DFT results

* YTiCu2Pd4 [Pmm2]: SevenNet-l3i5 (machine-learned potential) (remark: doubtful: it relaxed to a cell whose proportions differ from the given one's by over 8%) transverse speed of sound in a polycrystal 1.514 km/s, elastic Debye temperature 203.0 K
* Zr3Ti3GaBiSb [P-6]: MACE-MPA-0 (machine-learned potential) transverse speed of sound in a polycrystal 2.875 km/s, elastic Debye temperature 349.2 K
* orthorhombic CoIr₂Cu₃Al₃ [Fmm2]: PET-OMat-S (machine-learned potential) transverse speed of sound in a polycrystal 2.623 km/s, elastic Debye temperature 372.2 K
* Ti3VO6 [R3]: SevenNet-l3i5 (machine-learned potential) transverse speed of sound in a polycrystal 2.976 km/s, elastic Debye temperature 455.6 K
* tetragonal Ta₇VCr₂Mn₂ [I4mm]: PET-OMat-S (machine-learned potential) transverse speed of sound in a polycrystal 2.313 km/s, elastic Debye temperature 310.3 K
* tetragonal NiOsAl₄B₄ [P4/m]: PET-OMat-S (machine-learned potential) transverse speed of sound in a polycrystal 4.271 km/s, elastic Debye temperature 651.7 K
* monoclinic KV₂Br₅Cl [Cm]: SevenNet-0 (machine-learned potential) transverse speed of sound in a polycrystal 1.263 km/s, elastic Debye temperature 133.3 K
* monoclinic InAlGaP₂As [C2]: HSE06 transverse speed of sound in a polycrystal 3.214 km/s, elastic Debye temperature 374.6 K
* monoclinic RhPd₄Pt₄ [Cm]: PET-OMat-S (machine-learned potential) transverse speed of sound in a polycrystal 1.847 km/s, elastic Debye temperature 250.1 K
* TaNbV2Ni12 [Fmm2]: MACE-MPA-0 (machine-learned potential) transverse speed of sound in a polycrystal 3.004 km/s, elastic Debye temperature 439.1 K
* monoclinic ordered Sn₀.₂₅Ge₀.₇₅Se₀.₂₅S₀.₂₅Te₀.₅ [Pm]: PET-OMat-S (machine-learned potential) transverse speed of sound in a polycrystal 1.814 km/s, elastic Debye temperature 195.7 K
* monoclinic ordered Na₀.₅Li₁.₅CuAs [Pm]: PET-MAD-S 1.6 (machine-learned potential) transverse speed of sound in a polycrystal 2.349 km/s, elastic Debye temperature 301.8 K
* monoclinic ordered Ba₂HgAs₀.₅P₁.₅ [Cm]: MACE-MPA-0 (machine-learned potential) transverse speed of sound in a polycrystal 1.787 km/s, elastic Debye temperature 187.2 K
* orthorhombic Au₈CdInSb₆ [Immm]: PET-OMat-S (machine-learned potential) transverse speed of sound in a polycrystal 1.150 km/s, elastic Debye temperature 135.1 K
* orthorhombic FePd₂SeS [Ima2]: PET-OMat-S (machine-learned potential) transverse speed of sound in a polycrystal 2.310 km/s, elastic Debye temperature 310.3 K
* La4NiPdN4 [Cmmm]: r2SCAN transverse speed of sound in a polycrystal 2.699 km/s, elastic Debye temperature 346.0 K
* rhombohedral ordered In₀.₂Ga₀.₈P₀.₈As₀.₂ [R3m]: PBEsol transverse speed of sound in a polycrystal 3.151 km/s, elastic Debye temperature 373.9 K
* Cu4AlGa2BS8 [C2]: PET-OMAD-S (machine-learned potential) transverse speed of sound in a polycrystal 3.044 km/s, elastic Debye temperature 394.2 K
* orthorhombic ordered MgPd₅Al₁.₅Ga₀.₅ [Amm2]: PET-OMat-S (machine-learned potential) transverse speed of sound in a polycrystal 2.408 km/s, elastic Debye temperature 324.9 K
* orthorhombic Pd₂Ni₃PtSi₄ [Amm2]: r2SCAN transverse speed of sound in a polycrystal 2.498 km/s, elastic Debye temperature 360.5 K
* orthorhombic RuCo₂NiRh₂Al₆ [Pmm2]: r2SCAN transverse speed of sound in a polycrystal 4.078 km/s, elastic Debye temperature 582.6 K
* cubic V₄Mn₇NiGa₄ [P4̄3m]: SevenNet-0 (machine-learned potential) transverse speed of sound in a polycrystal 2.135 km/s, elastic Debye temperature 312.2 K
* monoclinic ordered Zn₀.₇₅Cd₀.₂₅S₀.₂₅Se₀.₅Te₀.₂₅ [Pm]: Stillinger-Weber (force field) transverse speed of sound in a polycrystal 2.518 km/s, elastic Debye temperature 287.6 K
* orthorhombic Fe₄CoNiSn₆ [Immm]: r2SCAN (remark: doubtful) transverse speed of sound in a polycrystal 2.301 km/s, elastic Debye temperature 291.0 K